Calculated properties

Task: estimate the PBEsol on r2SCAN geometries result for Mn on Al's site in TiAl3 [I4/mmm] (the lowest of the inequivalent sites, rich limits set by the pure elements or spontaneous vacancies, ignoring other compounds) (remark: not checked against measurements).
Answer: solution energy (Ti-rich, Mn from bulk Mn) 0.62 eV and solution energy (Al-rich, Mn from bulk Mn) 1.16 eV

Q: What does r2SCAN+rVV10//rev-vdW-DF2 give for the loss of one H atom from adsorbed CH$_3$C(C)OH to the Rh(211) surface, leaving CH$_2$C(C)OH* and H* (remark: not checked against measurements; the slab's lower magnetic state isn't used)?
A: The reaction energy (each species adsorbed separately) is -0.39 eV.